Computed values

We ran r2SCAN on r2SCAN+rVV10 geometries on the reaction Si-O + NH3 → Si-NH2 + H-O of one molecule with one Si-O bond in amorphous SiO2 of ordinary density, built by bond switching (at one 1.63 Å bond picked for a low transition state, with the attacked Si bonded to 4 O, and the leaving O to 2 Si at an angle of 133° to the bond) (remark: barely checked against measurements; the glass is a bond-switching model; other bonds change too; probably about 0.2 eV too low, to judge by coupled cluster on molecules; includes the molecule's move from another atom, where it may react more easily) and found that its reaction barrier measured from the molecule's most stable state beside the bond is 1.13 eV.
We ran HSE06-D3(BJ)//r2SCAN+rVV10 on the etch step (*Si)3SiH + HF(g) + H2O(g) → (*Si)3SiF + H2(g) + H2O(g) (HF replacing H, with H2O as the proton's relay) on Si(111), with one H on each top Si atom (1.15 nm² cell) (remark: r2SCAN+rVV10 missed its lab check on barriers) and found that its reaction barrier with respect to the adsorbed reactant is 1.30 eV, its transition-state energy relative to the separated reactants is 0.67 eV and its reverse barrier from the adsorbed products is 1.79 eV.
We ran RPBE//r2SCAN+rVV10 on the reaction Mo(NMe2)4 → Mo(NMe2)3* + NMe2* (Mo(NMe2)4 = tetrakis(dimethylamido)molybdenum) on bare Cu(111) (0.88 nm² cell) (remark: r2SCAN+rVV10 missed its lab check on barriers; crowded by its periodic images; the saddle may be that of another motion) and found that its energy barrier with respect to the adsorbed state is 0.45 eV and its transition-state energy relative to the separated reactants is 2.35 eV.
We ran r2SCAN+rVV10 on the etch step HBr(g) → Br (on 3 Ir) + H (on 1 Ir) (HBr breaking its H-Br bond) on clean Ir(111) (A = 1.02 nm² per surface cell) (remark: not checked against measurements; no saddle was found) and found that its activation energy from the initial state is 0.00 eV.
We ran rev-vdW-DF2//r2SCAN+rVV10 on the reaction HfCl4 → HfCl3* + Cl* on amorphous HfO2 with 6.7 OH/nm² (slab cell with a surface area of 1.19 nm²) (remark: r2SCAN+rVV10 missed its lab check on barriers; one patch of a glass that a learned potential made) and found that its energy barrier with respect to the adsorbed state is 0.60 eV and its transition-state energy relative to the separated reactants is -1.76 eV.
We ran HSE06-D3(BJ)//r2SCAN+rVV10 on the reaction Si2H6(g) → Si2H5* + H* (dissociative adsorption; Si2H5 goes to the Si atom and H to the As atom) at the two atoms of one dimer (bare Si and bare As) on clean Si(001)-2×1 (2.36 nm² cell) (remark: r2SCAN+rVV10 missed its lab check on barriers; a lower path may exist; its electronic state is in doubt) and found that its activation energy with respect to the adsorbed reactant is 1.20 eV, its transition-state energy relative to the separated reactants is 0.35 eV, its reverse barrier is 1.77 eV and its overall kinetic barrier (largest cumulative energy climb between any state and a later one) is 1.20 eV.
When the reaction MoCl3* → MoCl2* + Cl* (further dissociation; following MoCl5 → MoCl4* + Cl* and then MoCl4* → MoCl3* + Cl*; the grafted Mo is bonded to five Co of the surface) on bare Co(0001) (0.84 nm² cell) is calculated with rev-vdW-DF2//r2SCAN+rVV10 (remark: not checked against measurements; the reference surface isn't in its lowest form), the activation energy from the start of the reaction path is 0.15 eV and the reverse barrier is 0.11 eV.
We ran r2SCAN+rVV10 on the reaction Ge2H6(g) + H* → GeH3* + GeH4(g) (exchange with a surface group; the two bonds swap partners) at a surface Si atom on H-terminated Si(001)-(2×1) with a subsurface P neighbour (one atom, just below the reaction site) (lateral cell area of 2.36 nm²) (remark: not checked against measurements; a lower path may exist; its electronic state is in doubt) and found that its activation energy with respect to the adsorbed reactant is 2.06 eV, its transition-state energy relative to the separated reactants is 1.72 eV, its reverse barrier from the adsorbed products is 2.07 eV and its ΔE‡_overall, largest rise from any state to a subsequent one, desorption step included is 2.06 eV.
We ran RPBE//r2SCAN+rVV10 on the reaction PH3(g) → PH2* + H* (dissociative adsorption) at the two atoms of one dimer (bare Si and bare Si) on clean (2×1)-reconstructed Si0.5Ge0.5(001) (lateral cell area of 2.46 nm²) (remark: r2SCAN+rVV10 missed its lab check on barriers; one random arrangement of the alloy) and found that its activation energy with respect to the adsorbed reactant is 0.80 eV, its transition-state energy relative to the separated reactants is 0.05 eV and its reverse barrier is 1.71 eV.
When the reaction O-H* + SiH4 → O-SiH3* + H2 on amorphous Al2O3 with 7.2 OH/nm² (slab cell with a surface area of 1.11 nm²) is calculated with ωB97M-V//r2SCAN+rVV10 (remark: r2SCAN+rVV10 missed its lab check on barriers; a higher saddle may lie on the way; an unconfirmed saddle; includes a surface proton's move; one patch of a glass that a learned potential made; other bonds change too; the slab has a lower form), the energy barrier with respect to the adsorbed state is 1.06 eV.
We ran optB88-vdW//r2SCAN+rVV10 on the reaction aniline → C6H6N* + H* (by C-H scission, with the H going to the surface's N) on bare TiN(100) surface (slab cell with a surface area of 1.16 nm²) (remark: r2SCAN+rVV10 missed its lab check on barriers) and found that its energy barrier with respect to the adsorbed state is 1.57 eV and its transition-state energy relative to the separated reactants is 0.26 eV.
When the reaction Cl* + H* → HCl(g) (recombinative desorption) at neighbouring atoms of two dimers in one row (Ge-Cl and Ge-H) on otherwise clean Ge(001)-2×1 having one B atom as dimer partner of the first atom (lateral cell area of 2.56 nm²) is calculated with r2SCAN+rVV10 (remark: this method missed its lab check on barriers), the energy barrier is 1.66 eV, the reverse barrier from the adsorbed products is 0.10 eV and the ΔE‡_overall, largest rise from any state to a subsequent one, desorption step included is 1.80 eV.
We ran RPBE//r2SCAN+rVV10 on the reaction SiH4(g) → SiH3* + H* (dissociative adsorption) at the two atoms of one dimer (bare Ge and bare Ge) on clean Ge(001)-(2×1) surface, εxx = εyy = −3.0% (lateral cell area of 2.41 nm²) (remark: r2SCAN+rVV10 missed its lab check on barriers) and found that its activation energy with respect to the adsorbed reactant is 0.75 eV, its transition-state energy relative to the separated reactants is 0.85 eV, its reverse barrier is 1.62 eV and its overall kinetic barrier (largest cumulative energy climb between any state and a later one) is 0.85 eV.
We ran r2SCAN+rVV10 on the reaction benzaldehyde → C7H6O* (in which the surface's Si-N bond parts) on amorphous Si3N4 with 4.3 NH2 and 4.3 NH per 100 Å² of surface (slab cell with a surface area of 1.16 nm²) (remark: this method missed its lab check on barriers; its edge-sharing tetrahedra may be unusually reactive; one patch of a glass that a learned potential made; the slab has a lower form) and found that its energy barrier with respect to the adsorbed state is 1.16 eV and its transition-state energy relative to the separated reactants is 0.33 eV.
When the etch step *MoF2 + *F → MoF3(g) (the Mo is an adatom, and takes F from the terrace) on F-covered Mo(110) (3.6 F atoms per nm² on the terrace) (A = 1.12 nm² per surface cell) is calculated with rev-vdW-DF2//r2SCAN+rVV10 (remark: not checked against measurements), the reaction barrier is 0.82 eV.